First-principles data

HSE06 without dispersion (on r2SCAN+rVV10's structures) gives orthorhombic InSbS3 (Pnma, no. 62) (scheme: MBD-FI, parts: chains) a HSE06 chain binding energy without vdW correction of 182 meV/Å.